First-principles data

r2SCAN predicts that TiTa6WP8 (Cmm2, no. 35) has a shear modulus μ of 127 GPa and an E of 317 GPa. r2SCAN predicts that Mo3Ni20B6 (C2/m, no. 12) has a shear modulus μ of 86 GPa and an E of 232 GPa. r2SCAN gives Mo3Co2Si3 (Pm, no. 6) a shear modulus μ of 135 GPa and an E of 346 GPa. r2SCAN predicts that Zr8C3Se6 (P21/m, no. 11) has a shear modulus μ of 72 GPa and an E of 181 GPa. r2SCAN predicts that Li3Sn (Fm-3m, no. 225) has a shear modulus μ of 21 GPa and an E of 51 GPa. r2SCAN predicts that BaZnSi (P-6m2, no. 187) has a shear modulus μ of 35 GPa and an E of 84 GPa. r2SCAN gives Ti3Re2AuHg (Cmmm, no. 65) a shear modulus μ of 75 GPa and an E of 197 GPa. r2SCAN gives CsHf12N15 (P-31m) a shear modulus μ of 38 GPa and an E of 100 GPa. r2SCAN gives Re3B4 (P-3m1) a shear modulus μ of 266 GPa and an E of 641 GPa. r2SCAN gives MoNi20Zn2B6 (F-43m, no. 216) a shear modulus μ of 97 GPa and an E of 258 GPa. r2SCAN+rVV10 gives rhenium tribromide (ReBr3) (P21/m, no. 11) a shear modulus μ of 9 GPa and an E of 22 GPa. PBEsol gives Ni4Zn2AlGe (P4/mmm) a shear modulus μ of 47 GPa and an E of 131 GPa.